## Al3Ti in I4/mmm, W on Al's site, the 2b Al site, D022 structure
DFT-r2SCAN results
remark: not checked against measurements
formation energy relative to that of W's most stable site (extreme Al-rich limit, where a native defect costs no energy): 2.89 eV
formation energy relative to that of W's most stable site (extreme Ti-rich limit, where a native defect costs no energy): 0.24 eV
formation energy relative to that of W's most stable site (chemical potentials midway between their two extremes): 1.56 eV

## Ni2Al3 in P-3m1, tungsten incorporated on the aluminum sublattice, Al (1a) site
DFT-r2SCAN results
remark: not checked against measurements
formation energy relative to that of W's most stable site (extreme Ni-rich limit, where a native defect costs no energy): 1.12 eV
formation energy relative to that of W's most stable site (extreme Al-rich limit, where a native defect costs no energy): 1.77 eV
formation energy relative to that of W's most stable site (chemical potentials midway between their two extremes): 1.44 eV

## dinickel silicide (Ni2Si) in Pnma, tungsten incorporated on the silicon sublattice
DFT-PBEsol results
remark: not checked against measurements
formation energy relative to that of W's most stable site (extreme Ni-rich limit, where a native defect costs no energy): 0.00 eV
formation energy relative to that of W's most stable site (extreme Si-rich limit, where a native defect costs no energy): 2.91 eV
formation energy relative to that of W's most stable site (chemical potentials midway between their two extremes): 1.28 eV

## CoSi in P213, W on Si's site
DFT-PBEsol results
remark: not checked against measurements
formation energy relative to that of W's most stable site (extreme Co-rich limit, where a native defect costs no energy): 0.00 eV
formation energy relative to that of W's most stable site (extreme Si-rich limit, where a native defect costs no energy): 1.60 eV
formation energy relative to that of W's most stable site (chemical potentials midway between their two extremes): 0.00 eV

## niobium trialuminide (Al3Nb) in I4/mmm, tungsten incorporated on the niobium sublattice, D0_22 structure
DFT-PBEsol results
remark: not checked against measurements
formation energy relative to that of W's most stable site (extreme Al-rich limit, where a native defect costs no energy): 0.00 eV
formation energy relative to that of W's most stable site (extreme Nb-rich limit, where a native defect costs no energy): 0.09 eV
formation energy relative to that of W's most stable site (chemical potentials midway between their two extremes): 0.00 eV

## Ru2Al3 in I4/mmm, tungsten incorporated on the aluminum sublattice, 4e sublattice of Al
DFT-PBEsol results
remark: not checked against measurements
formation energy relative to that of W's most stable site (extreme Ru-rich limit, where a native defect costs no energy): 0.57 eV
formation energy relative to that of W's most stable site (extreme Al-rich limit, where a native defect costs no energy): 0.57 eV
formation energy relative to that of W's most stable site (chemical potentials midway between their two extremes): 0.57 eV

## zirconium disilicide (ZrSi2) in Cmcm, tungsten incorporated on the silicon sublattice, Wyckoff 4c site of Si, shortest interatomic distance 2.60 Å (to Si)
RPBE results
remark: not checked against measurements
formation energy relative to that of W's most stable site (extreme Zr-rich limit, where a native defect costs no energy): 0.54 eV
formation energy relative to that of W's most stable site (extreme Si-rich limit, where a native defect costs no energy): 4.09 eV
formation energy relative to that of W's most stable site (chemical potentials midway between their two extremes): 1.87 eV

## nickel disilicide (NiSi2) in Fm-3m, tungsten incorporated on the silicon sublattice
DFT-r2SCAN results
remark: not checked against measurements; the real crystal may never be dilute in its defects
formation energy relative to that of W's most stable site (extreme Ni-rich limit, where a native defect costs no energy): 0.56 eV
formation energy relative to that of W's most stable site (extreme Si-rich limit, where a native defect costs no energy): 2.81 eV
formation energy relative to that of W's most stable site (chemical potentials midway between their two extremes): 1.69 eV

## CoSi2 in Fm-3m, W on Si's site
DFT-r2SCAN results
remark: not checked against measurements
formation energy relative to that of W's most stable site (extreme Co-rich limit, where a native defect costs no energy): 0.00 eV
formation energy relative to that of W's most stable site (extreme Si-rich limit, where a native defect costs no energy): 0.32 eV
formation energy relative to that of W's most stable site (chemical potentials midway between their two extremes): 0.09 eV

## ruthenium monosilicide (RuSi) in Pm-3m, tungsten incorporated on the silicon sublattice
DFT-PBEsol results
remark: not checked against measurements
formation energy relative to that of W's most stable site (extreme Ru-rich limit, where a native defect costs no energy): 1.10 eV
formation energy relative to that of W's most stable site (extreme Si-rich limit, where a native defect costs no energy): 4.21 eV
formation energy relative to that of W's most stable site (chemical potentials midway between their two extremes): 2.66 eV

## CuAl2 in I4/mcm, W on Cu's site
RPBE results
remark: not checked against measurements
formation energy relative to that of W's most stable site (extreme Cu-rich limit, where a native defect costs no energy): 0.71 eV
formation energy relative to that of W's most stable site (extreme Al-rich limit, where a native defect costs no energy): 0.00 eV
formation energy relative to that of W's most stable site (chemical potentials midway between their two extremes): 0.15 eV